Calculated properties

formula	case	functional	remark	result
vacuum-separated ZrO₂ (-101) slab containing 4 cation layers and constructed from the monoclinic structure (space group P21/c)	no adsorbates	LDA on r2SCAN+rVV10 geometries	not checked against measurements; the film left that phase as it relaxed, and what it became depends on the search	surface excess energy per unit area relative to the parent crystal, averaged over both sides 1.418 J/m^2; total energy relative to the bulk m-phase (P21/c) 782.7 meV per cation; size of the vacuum-level shift from one face to the other 0.00 eV
a free-standing (010) film of 2 cation layers cut from antipolar orthorhombic (Pbca) Hf0.5Zr0.5O2	indexed on a 10.0 × 5.2 × 5.1 Å cell, Hf and Zr in alternate planes, bare	one-shot HSE06 on r2SCAN+rVV10 orbitals and geometries	not checked against measurements; the film left that phase as it relaxed, and what it became depends on the search	surface excess energy per unit area relative to the parent crystal, averaged over both sides 1.206 J/m^2; total energy relative to the bulk m-phase (P21/c) 1010.1 meV per cation
unsupported (001) nanosheet comprising 6 cationic layers of t-HfO₂ (P42/nmc)	planes indexed using lattice constants 3.6, 3.6, 5.2 Å, after adsorption of 3 H₂O on each face of the 25 Å² cell	r2SCAN+rVV10	not checked against measurements; the film left that phase as it relaxed, and what it became depends on the search	surface excess energy per unit area relative to the parent crystal and gaseous H₂O at 0 K, averaged over both sides -0.776 J/m^2; E_rel w.r.t. monoclinic P21/c bulk and H₂O(g) at 0 K -77.4 meV per cation